Calculated properties

Q: What does PBE+D3(BJ) give for a free-standing 2D crystal of MoSTe (two layers, parallel, S over Mo)?
A: The interlayer binding energy E<sub>b</sub> of the two sheets is 0.596 J/m^2.